wurtzite-type GaN(0001) layer contacted on both sides by grounded RhAl(110) electrodes, film thickness 8 cation planes, CsCl-structured RhAl strained in-plane to match the film, atomically sharp interfaces, single-domain state
functional: PBEsol with a finer k-mesh on r2SCAN+rVV10 geometries
remark: the same calculation in HSE06 missed its lab check; the electrode is strained by up to 7.4%; in GaN, electron barriers came out too high and hole barriers too low
electron barrier Φ_e at the interface with negative bound polarization charge: 0.42 eV
n-type SBH (polarization into the interface): 1.11 eV
hole barrier height for polarization directed away from the interface: 1.48 eV
p-type Schottky barrier with polarisation pointing towards the interface: 0.79 eV